First-principles data

DFT-LDA run on RbLaSi4 in C2221 finished: electronic density of states near the Fermi level (within about 0.4 eV) = 0.291 states/eV per atom
PET-OMat-S (machine-learned potential) run on ZrGeSi in F222 finished: cell volume per atom = 17.6 Å³/atom
GGA-PBE run on CdMgSSe in R3m, (11-20) surface, 8.4 Å film finished: theoretical band gap = 2.16 eV
DFT-LDA run on monoclinic ZrSnS2Se2 in Pm, freestanding sheet, 3-layer slab (remark: doubtful) finished: work function φ = 6.30 eV
SCAN run on tetragonal Li2PdH4 in I4/mmm, (101)-oriented surface, 14.7 Å thick film finished: valence band maximum below the vacuum level = 5.68 eV
GGA-PBEsol run on orthorhombic BaSi6N8 in Imm2, C replacing N (site 1 of 3), 12.5% C-doped finished: net spin magnetisation per cell = 1 μB, highest spin magnetic moment among all atomic sites = 0.332 μB
rev-vdW-DF2 run on rhombohedral palladous bromide in R-3m, freestanding sheet, 1L finished: heat of formation = -0.29 eV per atom
GGA-PBEsol run on tetragonal CdZnTe2 in P-4m2, neutral Cd on the Te site, supercell of 32 atoms finished: mean outward displacement of first-shell atoms from the defect site = -0.075 Å, displacement d_max of the most displaced host atom = 0.819 Å